La3Ir0.875Nb0.125O7 in Cmcm, random alloy / r²SCAN / mean sizes of spin moments in atomic spheres (Ir) 0.79 μB / mean sizes of spin moments in atomic spheres (O) 0.07 μB
theta-aluminum oxide, silicon replacing aluminum paired with nitrogen replacing oxygen (Si$_{Al}$–N$_{O}$) / PBE0 / transition level above valence band (+2/+1) 0.87 eV / transition level above valence band (+1/0) 2.05 eV
YAl7N8 in Cm, Mg on Y's site / DD-RSH-CAM (remark: further charges may be stable) / transition level above valence band (0/-1) 1.28 eV / transition level below conduction band (0/-1) 3.94 eV
Gd$_{0.375}$Bi$_{0.625}$VO$_{4}$ in I4$_{1}$/amd, tetragonal, randomly substituted solid solution / r²SCAN / mean nearest neighbour distances (Gd–O) 2.41 Å / mean nearest neighbour distances (Bi–O) 2.44 Å
Li2AgSn in F-43m, (100) surface, ending in LiAg over LiSn / r²SCAN / work function 3.15 eV
Sb$_{4}$Se$_{3}$S$_{3}$ in Pmc2$_{1}$, orthorhombic, nickel replacing antimony (Ni$_{Sb}$), 2b position, fractional coordinates 0.5, 0.42, 0.94 / r2SCAN+rVV10 with HSE06 band edges / transition level above valence band (+1/-1) 0.46 eV / transition level below conduction band (+1/-1) 1.03 eV / transition level above valence band (-1/-2) 0.94 eV / transition level below conduction band (-1/-2) 0.56 eV / transition level above valence band (-2/-3) 1.25 eV / transition level below conduction band (-2/-3) 0.24 eV
LaCuTeS in P2$_{1}$/c, monoclinic, (011) surface, Te termination above La, from the bulk band edges / r²SCAN / electron affinity 3.28 eV
Y5AgTe4 in I4/m, (001) surface, ending in Y5AgTe4 over Y5AgTe4 / r2SCAN+rVV10 / surface energy 0.69 J/m²
monoclinic strontium aluminate, (001) surface, AlO termination above Al and, on the other side, SrO termination above SrO / r²SCAN / mean surface energy 1.30 J/m² / filled surface states above valence top 1.06 eV / empty surface states below conduction bottom 0.13 eV / mean tensile surface stress averaged over directions -0.1 N/m
Sc3WO7 in C2221, (001) surface, ending in Sc2O3 over 2 O, from the bulk band edges / r2SCAN+U / ionization potential 3.96 eV
Pt3B2 in R-3c, (10-11) surface, ending in Pt over B / r²SCAN / surface energy 1.87 J/m²
C12H12Cl4Cu2N6 in C2/c, (001) surface, ending in H over CH, H (out of CuH), C (out of C2H), C, Cl, N, C, CH (out of C2H), Cu (out of CuH), C and NH2Cl, from the bulk band edges / HSE06 / electron affinity 3.03 eV